When hexagonal RhRu2 (space group #187) is calculated with PET-OMat-S (machine-learned potential), the enthalpy of formation is 0.01 eV/atom.
We ran hybrid DFT (HSE06) on Y2CoRh2Ge (space group C2/m) and found that its enthalpy of formation is -0.74 eV/atom.
When monoclinic ordered SbSeBr0.5Cl0.5 (space group #8) is calculated with BEEF-vdW, the enthalpy of formation is -0.56 eV/atom.
We ran AM05 on IrRhZnSi (space group F-43m) and found that its enthalpy of formation is -0.59 eV/atom.
When hexagonal PdSnZr (space group #186) is calculated with MS1, the enthalpy of formation is -0.89 eV/atom.
We ran DFT (r2SCAN) on trigonal NScZr (space group #156) and found that its enthalpy of formation is -1.36 eV/atom.
When tetragonal Cu4Ni (space group #87) is calculated with DFT (r2SCAN), the enthalpy of formation is 0.02 eV/atom.
We ran DFT (PBEsol) on orthorhombic ordered Hf1.5Zr0.5N (space group #38) and found that its enthalpy of formation is -1.35 eV/atom.
When trigonal BiS3Si (space group #162) is calculated with rVV10, the enthalpy of formation is -0.59 eV/atom.
We ran hybrid DFT (HSE06) on orthorhombic CaGe2Sc (space group #38) (remark: doubtful: it includes the strain energy of another functional's geometry) and found that its enthalpy of formation is -0.68 eV/atom.
We ran DFT-LDA on orthorhombic ordered Cs0.5Rb1.5SbF5 (space group #38) and found that its enthalpy of formation is -2.73 eV/atom.
We ran PET-MAD-S 1.6 (machine-learned potential) on rhombohedral ordered SnS0.375Se0.5Te0.125 (space group #160) and found that its enthalpy of formation is -0.40 eV/atom.
We ran DFT-LDA on cubic AsMnRu2 (space group #225) and found that its enthalpy of formation is 0.00 eV/atom.
We ran PET-OMat-S (machine-learned potential) on tetragonal AlPt2SbZr2 (space group #122) and found that its enthalpy of formation is -1.04 eV/atom.
We ran hybrid DFT (HSE06) on AlGa11 (space group Cm) and found that its enthalpy of formation is 0.08 eV/atom.
When ScAlB4 (space group P6/mmm) (1 + 1 superlattice) is calculated with PET-OMat-S (machine-learned potential), the enthalpy of formation is -0.48 eV/atom.
We ran PET-OMat-S (machine-learned potential) on NbZn3Pt4 (space group I4/mmm) and found that its enthalpy of formation is -0.43 eV/atom.
In experiments on HfSiO4 (hafnon (zircon structure), I41/amd), the formation enthalpy is -2050.6 kJ/mol, or -3.5422 eV/atom (298 K, drop solution calorimetry). When monoclinic hafnium orthosilicate (HfSiO4) (space group #11) is calculated with DFT-LDA, the enthalpy of formation is -3.34 eV/atom.
We ran rVV10 on monoclinic Ca3Cl2IIn3S3 (space group #8) and found that its enthalpy of formation is -1.62 eV/atom.
When hexagonal AgGaHf (space group #187) is calculated with PET-OMat-S (machine-learned potential), the enthalpy of formation is -0.26 eV/atom.
We ran SCAN on tetragonal CdLaMg4 (space group #123) (remark: doubtful: it includes the strain energy of another functional's geometry) and found that its enthalpy of formation is -0.12 eV/atom.
When rhombohedral N5P3Pt4 (space group #146) is calculated with DFT (PBEsol), the enthalpy of formation is -0.12 eV/atom.
When orthorhombic BaSSe (space group #63) is calculated with vdW-DF3-opt1, the enthalpy of formation is -1.50 eV/atom.
We ran hybrid DFT (HSE06) on rhombohedral ordered Ga0.2Al0.8P0.4As0.6 (space group #160) (remark: doubtful: it includes the strain energy of another functional's geometry) and found that its enthalpy of formation is -0.63 eV/atom.